Simulation summary

Task: estimate the PBEsol on r2SCAN+rVV10 geometries result for Y substituting for Hf paired with an O vacancy at the 180° domain wall on (100) in polar orthorhombic (Pca2₁) HfO2 (tetragonal pattern inverted, polar layers in register, defect in charge state +1 at (0, 0, 0) and (-0.25, -0.25, -0.25) (non-polar parent cell), 3-fold O site, wall coverage 1 per 51 Å²) (remark: not checked against measurements; the defect changes its form as the wall passes; uncorrected for its images' field, which can attract the wall).
Answer: size of its energy difference between the two domains 0.674 eV